Simulation summary

* tetragonal SSn₂Te [No. 123]: r2SCAN meta-GGA crystal density 5.734 g/cc, avg. NN distance rNN 3.062 Å, a-axis lattice constant 4.330 Å, c lattice constant 6.132 Å, mean distance between the tin site and the 6 closest atoms 3.063 Å
* rhombohedral Al₂GaN₄Sc [No. 166]: DFT (PBEsol) crystal density 5.008 g/cc, avg. NN distance rNN 2.082 Å, a-axis lattice constant 2.979 Å, c lattice constant 29.07 Å, mean distance between the gallium site and the 6 closest atoms 2.120 Å
* monoclinic Hg₂Se₃Zn [No. 5]: DFT (PBE) crystal density 7.146 g/cc, avg. NN distance rNN 2.512 Å, a-axis lattice constant 6.830 Å, length of lattice vector b 4.874 Å, c lattice constant 9.868 Å, β angle of the conventional unit cell 95.66 degrees
* L10 NiPt [P4/mmm]: DFT (PBE) crystal density 15.73 g/cc, avg. NN distance rNN 2.643 Å, a-axis lattice constant 2.715 Å, c lattice constant 3.632 Å, mean distance between the nickel site and the 12 closest atoms 2.667 Å
* tetragonal BiCl₆K₂Li [No. 123]: DFT-LDA crystal density 3.005 g/cc, avg. NN distance rNN 2.690 Å, a-axis lattice constant 5.204 Å, c lattice constant 10.34 Å, mean distance between the potassium site and the 17 closest atoms 3.800 Å
* orthorhombic AuIn₃P₄ [No. 47]: DFT (PBEsol) crystal density 6.804 g/cc, avg. NN distance rNN 2.711 Å, a-axis lattice constant 3.766 Å, length of lattice vector b 3.838 Å, c lattice constant 11.23 Å, mean distance between the gold site and the 8 closest atoms 2.634 Å
* MnS [Fm-3m], at 2 GPa: DFT (PBEsol) crystal density 4.923 g/cc, avg. NN distance rNN 2.448 Å, shortest Mn nearest-neighbor distance 2.448 Å [experimental value: MnS (α, cubic, Fm-3m) at ambient pressure: density 4 g/cm³ (298 K)]
* perovskite KNiF3 [Pm-3m], -0.8% biaxial strain in the (001) plane: DFT (PBEsol) (remark: doubtful) crystal density 4.202 g/cc, avg. NN distance rNN 2.129 Å, d_min(K–first shell) 2.773 Å, maximum distance from K to its first-shell neighbors 2.793 Å, lattice strain perpendicular to the (001) planes 0.620 % [experimental value: unstrained KNiF3 (perovskite, Pm-3m): density 3.99 g/cm³]
* ZnGa2 [Fm-3m]: DFT (PBEsol) crystal density 6.370 g/cc, avg. NN distance rNN 2.588 Å, a-axis lattice constant 5.978 Å, mean distance between the zinc site and the 8 closest atoms 2.588 Å
* rhombohedral Co₃GePdSi₃ [No. 146]: DFT (PBE) crystal density 7.528 g/cc, avg. NN distance rNN 2.358 Å, a-axis lattice constant 6.449 Å, c lattice constant 8.087 Å, mean distance between the palladium site and the 13 closest atoms 2.650 Å
* tetragonal NiPtRu₃Si₅ [No. 99]: DFT (PBE) crystal density 9.036 g/cc, avg. NN distance rNN 2.526 Å, a-axis lattice constant 2.959 Å, c lattice constant 14.64 Å, mean first-shell distance at the Ru site 2.620 Å
* cubic Cu₂Ta [No. 227]: DFT (PBE) crystal density 12.27 g/cc, avg. NN distance rNN 2.593 Å, a-axis lattice constant 6.934 Å, mean distance between the copper site and the 6 closest atoms 2.452 Å